Q: What does r2SCAN give for Hf3Ti2TaN6 (space group R3m)?
A: The heat of formation is -1.78 eV per atom.

In experiments on PtS (P42/mmc), the formation enthalpy is -81.6 kJ/mol (cooperite).
Q: What does r2SCAN give for tetragonal PtS?
A: The heat of formation is -0.55 eV per atom.

Q: What does r2SCAN give for trigonal Mg4Ti2O3N3 (space group P-3m1, No. 164)?
A: The heat of formation is -2.35 eV per atom.

When IrSi (Pnma) is measured, the formation enthalpy is -134 kJ/mol (298 K).
Q: What does r2SCAN give for cubic IrSi (space group P213, No. 198)?
A: The heat of formation is -0.60 eV per atom.

When SeO2 (tetragonal, P42/mbc) is measured, the formation enthalpy is -225.4 kJ/mol (298.15 K).
Task: estimate the HSE06+D3 result for beta-SeO2 (space group Pmc21, No. 26).
Answer: heat of formation -0.65 eV per atom

Task: estimate the r2SCAN result for monoclinic Pd3TeO6 (space group C2/m, No. 12).
Answer: heat of formation -0.70 eV per atom

Q: What does r2SCAN give for tetragonal Pt5ZnAs (space group P4/mmm, No. 123)?
A: The heat of formation is -0.36 eV per atom.

Q: What does HSE06 give for tetragonal Mg2SbN3 (space group P42/mnm, No. 136)?
A: The heat of formation is -0.35 eV per atom.

Task: estimate the r²SCAN+rVV10 result for rhombohedral Rb8In27Sb19 (space group R3, No. 146).
Answer: heat of formation -0.31 eV per atom

Task: estimate the r2SCAN result for cubic TbCu4Au (space group F-43m, No. 216).
Answer: heat of formation -0.35 eV per atom

Q: What does r2SCAN give for hexagonal CuIn2AlO5 (space group P-6m2, No. 187)?
A: The heat of formation is -2.00 eV per atom.

Q: What does PBEsol give for Nb5As4Se (space group P-6m2)?
A: The heat of formation is -0.76 eV per atom.